1. Sc2Ni6B in Fm-3m, (111) surface, 4.3 Å film: HSE06 DOS near E_F (about ±0.2 eV) 0.269 states/eV per atom
2. VPt4 in C2/m, No. 12: SG4 DOS near E_F (about ±0.4 eV) 1.148 states/eV per atom
3. Sc3Pt2Sn3 in P-62m, No. 189: PET-OMat-S (machine-learned potential) Voigt–Reuss–Hill shear modulus 41.95 GPa, VRH-averaged elastic modulus E 108.8 GPa, C11 149.4 GPa, C12 58.26 GPa, C13 70.81 GPa, C33 108.0 GPa
4. Pt3Se4Te2, neutral missing Pt atom (next to 3 Se and 3 Te) in a sheet, 27-atom cell: HISS calculated widest band gap in the vicinity of the Fermi level 0.530 eV, calculated energy gap between occupied and unoccupied states 0.530 eV
5. TiMoSe3Te in P3m1, No. 156, neutral Te antisite on the Se site (site 3 of 3), 24-atom cell, from the pure elements: LDA (remark: doubtful: it includes the strain energy of another functional's geometry) E_f 0.55 eV
6. CrSeI in P21/m, sheet, 1 layer: LDA (remark: doubtful: it includes the strain energy of another functional's geometry) formation energy from the elements -0.53 eV atom⁻¹
7. CdSbO2F in P21/m, No. 11, 2D sheet, 2 layers: HSE06+D3 mean nearest-neighbor separation 2.059 angstrom, thickness between the outermost atoms 9.969 angstrom, mean interlayer d-spacing 5.175 angstrom
8. WVO4(010) in Pbcn, No. 60, 11.0 Å film: WC (remark: not the ground state) net magnetization 0.44 μB per atom
9. PtNiF2 in R-3m: PBEsol (remark: without LO-TO splitting) highest phonon wavenumber at q = 0 (without LO–TO splitting) 491 cm-1
10. Ga2PAs, (010) film, about 14 Å thick ({11-20} on the underlying hexagonal axes), with N for the outermost As: LDA CBM depth below vacuum 4.38 eV
11. wolframite InTaO4 in P2/c, Si substituting for O (next to 1 In and 2 Ta), 1 in 16: PBEsol substitution energy E_sub 7.35 eV
12. SrPdIn(10-10) in P-62m, No. 189, 6.5 Å film: r²SCAN calculated E_gap 0.00 eV